crystal	symmetry	case	method	result	experiment
PbInNi6	P4/mmm, no. 123	-	r2SCAN	crystal density 10.76 g/cm3; decomposition energy (negative if stable) 127 meV/atom; cohesive energy 4.07 eV/atom; density of states at the Fermi level 0.56 per eV per atom	-
Zn3Co	I4/mmm, no. 139	-	r2SCAN	crystal density 8.32 g/cm3; decomposition energy (negative if stable) 33 meV/atom; cohesive energy 2.30 eV/atom; density of states at the Fermi level 0.14 per eV per atom	-
CsNa3P4O12·4H2O	Imm2, no. 44	-	r2SCAN+rVV10	crystal density 2.59 g/cm3; decomposition energy (negative if stable) 36 meV/atom; cohesive energy 4.51 eV/atom	-
SnHgAg2TeSe3	Cm, no. 8	-	optB86b-vdW	crystal density 6.34 g/cm3; decomposition energy (negative if stable) 57 meV/atom	-
InRbTe	Pnma, no. 62	-	r2SCAN	crystal density 4.43 g/cm3; decomposition energy (negative if stable) 92 meV/atom; cohesive energy 2.56 eV/atom	-
tetragonal TlInSe2	I4/mcm	-	r2SCAN+rVV10	crystal density 7.09 g/cm3; decomposition energy (negative if stable) -51 meV/atom; cohesive energy 3.25 eV/atom	density 7.18 g/cm³ (tetragonal, single crystal, 293 K)
Ru2TiGe	Fm-3m	-	r2SCAN	crystal density 9.73 g/cm3; decomposition energy (negative if stable) -208 meV/atom; cohesive energy 6.05 eV/atom	-
rock-salt ScP	-	-	r2SCAN	crystal density 3.35 g/cm3; decomposition energy (negative if stable) -267 meV/atom; cohesive energy 5.40 eV/atom; density of states at the Fermi level 0.10 per eV per atom	density 3.365 g/cm³ (NaCl type, powder, x-ray density), cohesive energy 1062 kJ/mol, or 5.503 eV per atom (heats of formation)
FeMnLa3S7	P63, no. 173	-	r2SCAN	crystal density 4.55 g/cm3; decomposition energy (negative if stable) -12 meV/atom; cohesive energy 5.25 eV/atom	-
Be17Nb2	R-3m, no. 166	-	r2SCAN	crystal density 3.35 g/cm3; decomposition energy (negative if stable) -34 meV/atom; cohesive energy 4.29 eV/atom; density of states at the Fermi level 0.20 per eV per atom	density 3.28 g/cm³ (powder, pycnometry)
Zn2TeO5	Cmcm, no. 63	-	r2SCAN	crystal density 5.70 g/cm3; decomposition energy (negative if stable) 46 meV/atom; cohesive energy 3.77 eV/atom	-
ZrScSb	I4/mmm, no. 139	without spin polarization	r2SCAN	crystal density 6.37 g/cm3; cohesive energy 4.83 eV/atom; density of states at the Fermi level 0.656 per eV per atom	-
zuktamrurite (FeP2)	-	-	r2SCAN	crystal density 5.19 g/cm3; decomposition energy (negative if stable) -37 meV/atom; cohesive energy 4.25 eV/atom	density 5.107 g/cm³ (loellingite, 298 K)
NbBO4	I41/amd, no. 141	-	r2SCAN	crystal density 5.23 g/cm3; decomposition energy (negative if stable) -46 meV/atom; cohesive energy 6.76 eV/atom	density 5.27 g/cm³ (zircon type, X-ray density)
CaPtGa2	Cmcm	-	r2SCAN	crystal density 8.14 g/cm3; decomposition energy (negative if stable) -10 meV/atom; cohesive energy 4.21 eV/atom; density of states at the Fermi level 0.40 per eV per atom	-
InZr4C3	P63/mmc, no. 194	-	r2SCAN	crystal density 6.79 g/cm3; decomposition energy (negative if stable) 0 meV/atom; cohesive energy 6.94 eV/atom; density of states at the Fermi level 0.21 per eV per atom	-
Sc2MnNiO6	R3, no. 146	-	r2SCAN+U	crystal density 4.72 g/cm3; decomposition energy (negative if stable) 75 meV/atom	-
AgYTe2	P-421m, no. 113	-	r2SCAN+rVV10	crystal density 6.40 g/cm3; decomposition energy (negative if stable) 2 meV/atom; cohesive energy 4.21 eV/atom	density 6.45 g/cm³ (tetragonal, AgGdTe2 type, X-ray)
Ca2OI2	Ibam, no. 72	-	r2SCAN+rVV10	crystal density 4.01 g/cm3; decomposition energy (negative if stable) 52 meV/atom; cohesive energy 4.41 eV/atom	-
Cd3Te2S	Imm2, no. 44	-	r2SCAN+rVV10	crystal density 5.56 g/cm3; decomposition energy (negative if stable) 20 meV/atom; cohesive energy 2.60 eV/atom	-
GaAu	Pm-3m, no. 221	-	r2SCAN	crystal density 12.68 g/cm3; cohesive energy 3.12 eV/atom; density of states at the Fermi level 0.416 per eV per atom	-
Sr2Rh	Fm-3m	-	r2SCAN	crystal density 4.78 g/cm3; decomposition energy (negative if stable) 94 meV/atom; cohesive energy 3.12 eV/atom; density of states at the Fermi level 1.11 per eV per atom	-
VP2	C2/m, no. 12	-	r2SCAN	crystal density 4.59 g/cm3; decomposition energy (negative if stable) -4 meV/atom; cohesive energy 4.47 eV/atom; density of states at the Fermi level 0.11 per eV per atom	density 4.557 g/cm³ (X-ray)
Zr2TiC3	P-3m1	-	r2SCAN	crystal density 6.09 g/cm3; decomposition energy (negative if stable) 56 meV/atom; cohesive energy 7.42 eV/atom; density of states at the Fermi level 0.13 per eV per atom	-
Fe3Y	R-3m, no. 166	-	r2SCAN	crystal density 6.75 g/cm3; decomposition energy (negative if stable) 28 meV/atom; cohesive energy 4.52 eV/atom; density of states at the Fermi level 0.58 per eV per atom	-
Be17Ta2	R-3m, no. 166	-	r2SCAN	crystal density 5.14 g/cm3; decomposition energy (negative if stable) -26 meV/atom; cohesive energy 4.43 eV/atom; density of states at the Fermi level 0.19 per eV per atom	density 5.05 g/cm³ (X-ray density)
Hf2Sr3O7	Ccce, no. 68	-	r2SCAN	crystal density 6.96 g/cm3; decomposition energy (negative if stable) 11 meV/atom; cohesive energy 6.69 eV/atom	-
alpha-V2C	-	-	r2SCAN	crystal density 5.84 g/cm3; decomposition energy (negative if stable) 9 meV/atom; cohesive energy 6.22 eV/atom; density of states at the Fermi level 0.46 per eV per atom	V2C (Fe2N type, P63/mmc): density 5750 kg/m³, or 5.75 g/cm³
Mn2CaAs2	P-3m1, no. 164	-	r2SCAN	crystal density 4.62 g/cm3; decomposition energy (negative if stable) -117 meV/atom; cohesive energy 3.77 eV/atom	-
Ni7Ba3C2	R-3m, no. 166	-	r2SCAN	crystal density 7.62 g/cm3; decomposition energy (negative if stable) 195 meV/atom; cohesive energy 4.36 eV/atom; density of states at the Fermi level 0.25 per eV per atom	-
AlV3C2	P63/mmc, no. 194	-	r2SCAN	crystal density 5.19 g/cm3; decomposition energy (negative if stable) 4 meV/atom; cohesive energy 6.08 eV/atom; density of states at the Fermi level 0.49 per eV per atom	-
PrNaTe2	R-3m, no. 166	-	r2SCAN+rVV10	crystal density 5.22 g/cm3	-